Calculated properties

## Ni₃AuBi₈ (#148)
MACE-MPA-0 (machine-learned potential) results
formation energy: -0.01 eV per atom

## BaGd2PdO5 (P4/mbm)
DFT (r2SCAN) results
formation energy: -2.90 eV per atom

## SnGeSi₇C₃ (#8)
PET-OMat-S (machine-learned potential) results
formation energy: 0.37 eV per atom

## ZnP₂ (#33)
DFT (PBEsol) results
formation energy: -0.25 eV per atom
expt.: ZnP2 (tetragonal, P41212): formation enthalpy = -101.7 kJ/mol, or -0.3513 eV/atom (298 K)

## AuAsTe (#29)
PET-MAD-S 1.6 (machine-learned potential) results
remark: doubtful: it includes the strain energy of another functional's geometry
formation energy: -0.02 eV per atom

## MgY₃N (#167)
r²SCAN+D3(BJ) results
formation energy: -0.88 eV per atom

## MnFeCo₄Ni₄ (#25)
DFT (r2SCAN) results
remark: doubtful
formation energy: 0.01 eV per atom

## LiCuAlGaSe₄ (#82)
PBEsol+D3 results
formation energy: -0.74 eV per atom

## CeNi₉Si₂ (#141)
hybrid DFT (HSE06) results
formation energy: -0.41 eV per atom

## Au₂AgZn (#123)
DFT (r2SCAN) results
formation energy: -0.16 eV per atom

## Au₃Cu₂Ge (#123)
hybrid DFT (HSE06) results
remark: doubtful: it includes the strain energy of another functional's geometry
formation energy: 0.02 eV per atom

## Ca3CoMnO6 (R-3c)
mBEEF results
remark: doubtful: it includes the strain energy of another functional's geometry
formation energy: -2.57 eV per atom